According to DFT (PBE), tetragonal ordered AlAs0.5P0.5 (P-4m2, #115) (uniaxial strain ∥ [001]: -3%) has a ΔE vs. the undeformed cell of 4.949 meV atom⁻¹ and a uniaxial stress (tension positive) of -2.238 GPa.
At the DFT (PBEsol) level, HfSnO4 (P21/m) (+1% biaxial strain in the (010) plane) shows a ΔE vs. the undeformed cell of 1.697 meV atom⁻¹ and a mean in-plane stress σ∥ (positive = tensile) of 2.569 GPa.